Formula, Symmetry, Case, measured, Functional, Remark, Result
cubic SrTiO3, Pm-3m, interstitial Ar, -, r2SCAN with HSE06 band edges, the carriers may be the host's own; a lower state may be missing; the guest may have taken a host atom's site; the host's gap is unsure; the carriers probably lie mostly on the host's atoms, transition level above valence band (+2/0) 1.83 eV; transition level below conduction band (+2/0) 1.50 eV
InGaZnO4, P2/m, "In vacancy adjacent to interstitial H, ordered-cation cell, In site, coordination number 6 (O), d_avg = 2.19 Å, M = 2 μB (q = +2), M = 1 μB (q = +1)", -, DD-r2SCAN, the same atoms are lower as another defect, transition level above valence band (+2/+1) 1.29 eV; transition level below conduction band (+2/+1) 2.79 eV
sapphire (Al2O3), -, "Mo-for-Al substitution, M_tot = 2 μ_B at q = -1, M_tot = 1 μ_B at q = -2", -, HISS, this method missed its lab check, transition level above valence band (-1/-2) 8.62 eV; transition level below conduction band (-1/-2) 0.83 eV
Rh atom dissolved interstitially in amorphous Al2SiO5, -, "lowest-energy site per supercell, averaged over supercells", -, PBEsol on r2SCAN geometries, not checked against measurements; a learned potential made the glass, transition level above valence band (+3/+2) 0.19 eV; transition level above valence band (0/-1) 2.27 eV
ordered Hf0.5Zr0.5O2, P-1, "Pd-for-Hf substitution, ordered alloy", -, DD-RSH-CAM, less sure for a partly filled d or f shell, transition level above valence band (0/-1) 2.62 eV; transition level below conduction band (0/-1) 3.91 eV; transition level above valence band (-1/-2) 3.00 eV; transition level below conduction band (-1/-2) 3.53 eV; transition level above valence band (-2/-3) 4.76 eV; transition level below conduction band (-2/-3) 1.77 eV
Si, -, "O at a substitutional site, M_tot = 1 μ_B at q = +1, M_tot = 0 μ_B at q = 0", "Si (Fd-3m): defect level below the conduction band 0.13 eV (for O, donor, formed by heating at 300 to 500 C), defect level below the conduction band 0.09 eV (for O, donor, formed by heating at 300 to 500 C)", DD-r2SCAN, it has rearranged away from the named sites, transition level above valence band (+1/0) 0.09 eV; transition level below conduction band (+1/0) 1.06 eV
monoclinic HfO2, -, "Ta-for-Hf substitution adjacent to interstitial H, spin state with total moment 1 μB for defect charge +1 and 0 μB for defect charge 0, metastable form of the defect at charge +1", -, HSE06, one charge is never the lowest (negative U), transition level above valence band (+1/0) 2.95 eV; transition level below conduction band (+1/0) 2.77 eV
Si2CN4, Aea2, Ta on Si's site, -, G₀W₀@r2SCAN + r2SCAN relaxation energies, "spin-orbit coupling matters here, and is left out; less sure for a partly filled d or f shell; a charge may not be stable; an unsure finite-size correction; the carriers may be the host's own; the host's gap may be too narrow; not converged with the cell's size; not checked against measurements", transition level above valence band (-2/-3) 6.43 eV
GaAlSb2, P-4m2, "Cl on Sb's site, an ordered alloy", -, r2SCAN+rVV10 with HSE06 band edges, "spin-orbit coupling matters here, and is left out; a charge may not be stable", transition level above valence band (0/-1) 1.05 eV; transition level below conduction band (0/-1) 0.04 eV
zircon (ZrSiO4), -, Li-for-Si substitution, -, DD-RSH-CAM, a charge may not be stable, transition level above valence band (+2/+1) 2.44 eV; transition level below conduction band (+2/+1) 5.56 eV; transition level above valence band (+1/0) 2.57 eV; transition level below conduction band (+1/0) 5.43 eV
"strontium interstitial in amorphous hydrogenated silicon, 10 at.% hydrogen", -, "lowest-energy site per supercell, averaged over supercells", -, HSE06 on r2SCAN geometries, "not checked against measurements; a learned potential made the glass; a charge between them is left out, as it didn't stay on the guest", transition level above valence band (+2/0) 0.76 eV
rutile TiO2, P42/mnm, "Rh-for-Ti substitution, m = 2 μB (q = +1) and 1 μB (q = 0), metastable geometry for q = +1 and 0", -, DD-r2SCAN, depends on the cell's size, transition level above valence band (+1/0) 0.91 eV; transition level below conduction band (+1/0) 2.57 eV
zinc-blende ZnS, F-43m, Er on Zn's site, -, DD-RSH-CAM, a charge may not be stable; the carriers may be the host's own; this method missed its lab check; 4f levels left out, transition level above valence band (+1/-1) 4.03 eV; transition level below conduction band (+1/-1) 0.06 eV
ordered Mg0.25Zn0.75Se, P-43m, "Pt-for-Zn substitution, ordered alloy", -, DD-RSH-CAM, "spin-orbit coupling matters here, and is left out; less sure for a partly filled d or f shell", transition level above valence band (+1/0) 0.95 eV; transition level below conduction band (+1/0) 2.42 eV; transition level above valence band (0/-1) 2.01 eV; transition level below conduction band (0/-1) 1.36 eV; transition level above valence band (-1/-2) 2.98 eV; transition level below conduction band (-1/-2) 0.39 eV
Pb2ZrTiO6, R3m, Be-for-Zr substitution, -, DD-RSH-CAM, -, transition level above valence band (0/-2) 0.84 eV; transition level below conduction band (0/-2) 3.58 eV
InP, -, "Be-for-In substitution adjacent to a P-on-In antisite, global-minimum configuration found for each charge state", -, r2SCAN, -, transition level above valence band (+1/0) 0.84 eV; pressure coefficient of the transition level's height above the valence band (+1/0) 16 meV/GPa; pressure coefficient of the transition level's depth below the conduction band (+1/0) 70 meV/GPa